Calculated properties

Crystal	Symmetry	System	Theory	Heat of solution of Mn [eV]	Heat of solution of Mn at saturation [eV]	Change of volume by one atom of Mn [Å³]
cubic Co25Ni4	I-43m	dilute limit of Mn doping	r2SCAN meta-GGA	-1.01	-0.45	2.7
triclinic Ni7PdSi8	P-1	dilute limit of Mn doping	r2SCAN meta-GGA	-0.49	0.15	-4.7
Co2Ir	Cm	dilute Mn solute	r2SCAN meta-GGA	-0.49	0.66	1.7
tetragonal ScHf4N4	I4/m	dilute limit of Mn doping	r2SCAN meta-GGA	1.16	1.26	-2.3